{"compound": "Na2CdSe2O6", "space_group": "R-3m", "method": "DFT (PBEsol)", "reciprocal of the direction-averaged inverse hole effective mass [mₑ]": 4.322}
{"compound": "SnSi3O8", "space_group": "C2, #5", "method": "DFT (PBE)", "reciprocal of the direction-averaged inverse hole effective mass [mₑ]": 3.497}
{"compound": "W4S5Te3", "space_group": "Cm", "system": "-2.4% biaxial strain in the (100) plane", "method": "PBE+D3(BJ)", "reciprocal of the direction-averaged inverse hole effective mass [mₑ]": 1.369, "energy relative to the unstrained structure [meV atom⁻¹]": 17.40, "⟨σ_∥⟩ (tension positive) [GPa]": -6.019}
{"compound": "BaPbSn2O6", "space_group": "P4/mmm, #123", "method": "mBJ", "remark": "doubtful", "reciprocal of the direction-averaged inverse hole effective mass [mₑ]": 1.605}
{"compound": "CuAlAsCl", "space_group": "R3m, #160", "system": "+2.4% (0001) biaxial strain", "method": "PBEsol+U", "reciprocal of the direction-averaged inverse hole effective mass [mₑ]": 0.288, "energy relative to the unstrained structure [meV atom⁻¹]": 8.663, "⟨σ_∥⟩ (tension positive) [GPa]": 2.689}
{"compound": "α-Mg2SiO4", "system": "-3% [100] uniaxial strain", "method": "DFT (PBEsol)", "reciprocal of the direction-averaged inverse hole effective mass [mₑ]": 1.984, "energy relative to the unstrained structure [meV atom⁻¹]": 5.307, "stress along the uniaxial loading direction (positive for tension) [GPa]": -5.222}
{"compound": "Sr2OTe", "space_group": "R-3m, #166", "method": "DFT (PBE)", "reciprocal of the direction-averaged inverse hole effective mass [mₑ]": 0.391}
{"compound": "Sn2SiGeS4Se4", "space_group": "C2, #5", "method": "SCAN", "reciprocal of the direction-averaged inverse hole effective mass [mₑ]": 0.813}
{"compound": "Al2ZrO5", "space_group": "Cmcm, #63", "system": "[100], [001] shear strain component = +3.38%", "method": "r2SCAN meta-GGA", "reciprocal of the direction-averaged inverse hole effective mass [mₑ]": 1.167, "energy relative to the unstrained structure [meV atom⁻¹]": 4.356, "shear stress [GPa]": 3.686}
{"compound": "corundum-type Ga2O3", "system": "under uniaxial strain of +1.5% in the [1-100] direction, other dimensions fixed", "method": "DFT-LDA", "remark": "doubtful", "reciprocal of the direction-averaged inverse hole effective mass [mₑ]": 1.387}
{"compound": "HfSn2S3Se3", "system": "isolated sheet", "method": "DFT (PBE)", "reciprocal of the direction-averaged inverse hole effective mass [mₑ]": 0.228}
{"compound": "Hf2ZrSnSe8", "space_group": "I-42m, #121", "method": "DFT (PBE)", "reciprocal of the direction-averaged inverse hole effective mass [mₑ]": 0.424}
{"compound": "InAl3P2As2", "space_group": "Pmm2", "system": "+1.5% biaxial strain in the (010) plane", "method": "DFT (PBE)", "reciprocal of the direction-averaged inverse hole effective mass [mₑ]": 0.239}
{"compound": "Cd2TiSnO6", "space_group": "R3, #146", "system": "(0001) in-plane biaxial strain of +2%, no out-of-plane cell relaxation", "method": "r2SCAN meta-GGA", "remark": "doubtful", "reciprocal of the direction-averaged inverse hole effective mass [mₑ]": 1.536}
{"compound": "layered Li2MnO3", "system": "-1.5% (001) biaxial strain", "method": "vdW-DF", "remark": "doubtful", "reciprocal of the direction-averaged inverse hole effective mass [mₑ]": 3.734}
{"compound": "MgSc6HfO12", "space_group": "C2", "system": "-1.5% biaxial strain in the (001) plane", "method": "PW91", "reciprocal of the direction-averaged inverse hole effective mass [mₑ]": 2.748}
{"compound": "InI", "system": "isolated sheet", "method": "DFT-LDA", "reciprocal of the direction-averaged inverse hole effective mass [mₑ]": 0.237, "mean 2D Young's modulus [N/m]": 16.01}
{"compound": "GeSi3O8", "space_group": "Cmmm, #65", "method": "DFT (PBEsol)", "reciprocal of the direction-averaged inverse hole effective mass [mₑ]": 1.237}
{"compound": "Janus SnSSe", "space_group": "P3m1", "system": "+2.4% uniaxial strain along [11-20]", "method": "PBE+D3(BJ)", "reciprocal of the direction-averaged inverse hole effective mass [mₑ]": 0.647, "energy relative to the unstrained structure [meV atom⁻¹]": 4.178, "stress along the uniaxial loading direction (positive for tension) [GPa]": 2.221}
{"compound": "HfSSe", "space_group": "P3m1, #156", "method": "r²SCAN+D3(BJ)", "reciprocal of the direction-averaged inverse hole effective mass [mₑ]": 0.285}
{"compound": "CaV2O6", "space_group": "C2/m, #12", "system": "P = 1.5 GPa", "method": "r2SCAN meta-GGA", "reciprocal of the direction-averaged inverse hole effective mass [mₑ]": 3.150}
{"compound": "Li2BiVO6", "space_group": "R3, #146", "method": "DFT (PBE)", "reciprocal of the direction-averaged inverse hole effective mass [mₑ]": 2.052}
{"compound": "B2O3", "space_group": "R-3c", "method": "rev-vdW-DF2", "remark": "doubtful", "reciprocal of the direction-averaged inverse hole effective mass [mₑ]": 1.944}
{"compound": "Ge8SSe7", "space_group": "Cm", "system": "+2.4% biaxial strain in the (001) plane", "method": "DFT-LDA", "remark": "doubtful", "reciprocal of the direction-averaged inverse hole effective mass [mₑ]": 0.456}
{"compound": "LuTaO4", "space_group": "Pnc2, #30", "method": "r²SCAN+rVV10", "remark": "doubtful: it relaxed to a cell whose proportions differ from the given one's by over 8%", "reciprocal of the direction-averaged inverse hole effective mass [mₑ]": 5.914}
{"compound": "SrPbTi2O6", "space_group": "P4/mmm", "system": "-1.2% biaxial strain in the (001) plane", "method": "r2SCAN meta-GGA", "remark": "doubtful", "reciprocal of the direction-averaged inverse hole effective mass [mₑ]": 0.827}
{"compound": "CdHgIn2Al2O8", "space_group": "Pm, #6", "system": "-2.4% (001) biaxial strain", "method": "DFT (PBE)", "remark": "doubtful", "reciprocal of the direction-averaged inverse hole effective mass [mₑ]": 1.864}
{"compound": "BaTiO2S", "space_group": "P4/mmm", "method": "DFT (PBEsol)", "reciprocal of the direction-averaged inverse hole effective mass [mₑ]": 0.575}
{"compound": "SnGe2N4", "space_group": "Imma, #74", "system": "-0.75% (001) biaxial strain", "method": "DFT (PBE)", "reciprocal of the direction-averaged inverse hole effective mass [mₑ]": 0.726, "energy relative to the unstrained structure [meV atom⁻¹]": 1.430, "⟨σ_∥⟩ (tension positive) [GPa]": -2.537}
{"compound": "Y2HfTiO7", "space_group": "Cm, #8", "system": "-2% (010) biaxial strain", "method": "LDA+U", "reciprocal of the direction-averaged inverse hole effective mass [mₑ]": 1.422}
{"compound": "Bi2Te2Se", "space_group": "R3m, #160", "system": "+1.6% [1-100] uniaxial strain", "method": "rev-vdW-DF2", "reciprocal of the direction-averaged inverse hole effective mass [mₑ]": 0.090}
{"compound": "spinel CoGa2O4", "system": "+1% [110] uniaxial strain", "method": "DFT (PBE)", "remark": "doubtful", "reciprocal of the direction-averaged inverse hole effective mass [mₑ]": 3.308}